| formula | space group | case | theory | remark | calculated direct gap Eg,dir [eV] | experiment |
|---|---|---|---|---|---|---|
| rhombohedral germanium(II) telluride | - | uniaxial strain ∥ [0001]: +2.4% | RPBE | - | 0.917 | - |
| KCu3O2 | R-3m | - | DFT (PBEsol) | - | 1.511 | - |
| KCdCl3 (potassium trichlorocadmate) | Pm-3m | - | PBE0@PBE | - | 4.486 | - |
| Ga2AlSbAs2 | P3m1 | - | mBJ | - | 0.554 | - |
| Sc3InN4 | Pm-3m | - | WC | - | 0.661 | - |
| In2GaAlO6 | R3 | +1.5% biaxial strain in the (10-10) plane | HSE03 | - | 3.560 | - |
| Sr2AlTaO6 | P4/mmm | -0.5% uniaxial strain along [100] | HSE06@PBE | - | 3.589 | - |
| Rb2GeSe3 | C2/m | -1.5% biaxial strain in the (001) plane | DFT-LDA | - | 1.406 | - |
| CdO (cadmium monoxide) | - | ultrathin sheet | HSE06 hybrid DFT | doubtful: the step to a band edge, which was taken from another method's bands, may not hold here | 2.920 | - |
| In2AsP | P-4m2 | (001) in-plane biaxial strain of -1.2% | DFT (PBEsol) | doubtful: the gap is so narrow that the bands may be crossed or inverted | 0.072 | - |
| HfZrSi2O8 | I-4m2 | - | SCAN | - | 5.748 | - |
| CuAu-type InGaAs2 | - | (001) in-plane biaxial strain of +1.6% | HSE06 hybrid DFT | - | 0.587 | Ga0.5In0.5As (alloy, F-43m): band gap 0.72 eV (polycrystal, 300 K, direct, n = 5e16 to 2.5e18 cm-3, photoconductivity) |
| CaMgF4 | P4/mmm | - | HSE06 hybrid DFT | - | 8.559 | - |
| PbSi2N4 | I-42d | on the lattice of GeSi2N4 | HSE06@PBE | - | 3.085 | - |
| HfSiC2 | P63mc | - | DFT (PBE) | - | 1.066 | - |
| K2S2O4ClF | Pm | - | DFT-LDA | - | 1.779 | - |
| Ga4P3As | P3m1 | - | HSE06+D3(BJ) | - | 1.718 | - |
| In3GaTe4 | I422 | - | r2SCAN meta-GGA | - | 0.393 | - |
| SnPtS4 | P2/m | - | HSE06@PBE | - | 1.690 | - |
| zinc-blende carborundum | - | (001) in-plane biaxial strain of -2% | PBE0@PBE | - | 6.392 | unstrained SiC (cubic, F-43m): smallest direct gap 6.0 eV (300 K) |
| GaVO4 | Cmmm | - | DFT-LDA | - | 0.366 | - |
| Zr3TiO8 | P-4m2 | - | DFT-LDA | - | 2.292 | - |
| GeSi2O6 | C2 | (001) in-plane biaxial strain of +2% | HSE06@PBE | - | 6.821 | - |
| Na3AsS4 | P-421c | - | PBE+D4 | - | 1.514 | - |
| GeSi3O8 | C2 | at 8 GPa | HSE06@PBE | - | 6.801 | - |
| calcite-type gallium orthoborate | - | (0001) in-plane biaxial strain of -1.5% | PBE0@PBE | - | 6.580 | - |
| Cd5S3Se2 | R3m | - | r2SCAN meta-GGA | - | 1.112 | - |
| Ga2PAs | Cm | - | r2SCAN meta-GGA | - | 1.626 | GaP0.5As0.5 (alloy, F-43m): smallest direct gap 2.04 eV (polycrystal, 1e+17 carriers per cm³, 300 K, electroreflectance) |
| SrMgSe2 | R-3m | -2.25% biaxial strain in the (0001) plane, other dimensions held | r2SCAN+D3(BJ) | - | 3.413 | - |
| wurtzite aluminium antimonide | P63mc | (0001) in-plane biaxial strain of -2.4% | GW (G₀W₀@LDA) | - | 1.659 | unstrained AlSb (F-43m): smallest direct gap 2.22 eV (300 K) |
| PbSi5N8 | Pm | - | HSE06@PBE | - | 3.115 | - |
| K2NiF4-type Sr2ZrO4 | - | biaxially strained by -4.5% in the (001) plane, cell otherwise fixed | HSE06@PBE | - | 5.604 | - |